DFT results

According to LDA, rutile TiO2 with 2 Al for Ti and 1 O vacancy in 8 formula units (lowest arrangement found, (101) film at -2% biaxial strain, space group P1, the ideal rutile cell's axes, single domain at 0 K and fixed strain) (remark: the same calculation in r2SCAN+rVV10 missed its lab check; r2SCAN+rVV10 missed a lab check of how strain shifts anatase's soft mode; undoped rutile TiO2 comes out much too soft) has an out-of-plane induced polarization at 1 MV/cm (softer sense) of 5.02 μC cm⁻² and an out-of-plane energy storage density at 1 MV/cm (softer polarity) of 2.51 J/cm³.
According to ωB97M-V//ωB97X-D3(BJ), gaseous FeCl (name: iron monochloride) (remark: a ground state's spin is unsure) has an E(cation//cation) − E(cation//neutral) of -0.15 eV and a negative-ion energy change on relaxing from the neutral's geometry of -0.04 eV.
At the rev-vdW-DF2 level, CF4 adsorbed on W(110) (remark: this method missed its lab check) shows an E<sub>ads</sub> (negative if bound) of -0.14 eV and an E<sub>f</sub> [HF(g)/CH<sub>4</sub>(g)/H<sub>2</sub>(g) reference] of 2.37 eV.
At the HSE06 on r2SCAN geometries level, an O atom (bonded to 1 In and 2 Ga; 2.76 Å from the defect) at an O vacancy holding one H (charge +1; as H on metal; the missing O was bonded to 2 Ga and 1 Zn; nearest metals Ga at 1.9 Å, Zn at 2.7 Å, Ga at 3.1 Å, Zn at 3.2 Å and Ga at 3.3 Å) in low-density amorphous InGaZnO<sub>4</sub> (5.24 g/cm³) (remark: such values missed their lab check; a learned potential made the glass) shows a nuclear quadrupole coupling constant C_Q of ¹⁷O of 4.56 MHz.
At the transition-state theory on optB88-vdW//r2SCAN+rVV10 level, the reaction HfCpCl3 → Hf(C5H5)Cl2* + Cl* (HfCpCl3 = trichloro(cyclopentadienyl)hafnium) on clean (001) surface of C54-TiSi<sub>2</sub> (cell footprint 1.57 nm², gas pressure set to 10 Pa) (remark: r2SCAN+rVV10 missed its lab check on sticking probabilities; an upper limit; no saddle was found; the slab has a lower form) shows a log10 of the reaction probability per surface collision at 250 °C of 0.0.
At the ωB97M-V//ωB97X-D3(BJ) level, the gas-phase dissociation ZnMe(Me-amd)⁺ → ZnMe + Me-amd⁺ (rearranged) (Me-amd: N,N'-dimethylacetamidinato) (remark: not checked against measurements) shows a fragmentation energy at 0 K of 4.52 eV.
According to PBEsol + Boltzmann transport with a constant mean free path, orthorhombic SrPtIn (space group Pnma) (after r2SCAN structural relaxation, unit cell with b < a < c) (remark: the same calculation in r2SCAN missed its lab check; so anisotropic that a polycrystal's value can lie far from the mean) has a Hall carrier concentration n<sub>H</sub> at 295 K (from the magnitude of the mean R<sub>H</sub>) of 11.2 ×10²² cm⁻³ and a carrier Hall mobility normalised to a mean free path of 1 nm at 295 K of 0.302 cm²/(V s).
According to ωB97M-V//ωB97X-D3(BJ), the removal of one fluorine atom from an isolated GeF<sub>4</sub>(NH<sub>3</sub>) molecule to leave GeF<sub>3</sub>(NH<sub>3</sub>) (remark: not checked against measurements) has an energy required to break the bond at T = 0 K of 5.29 eV.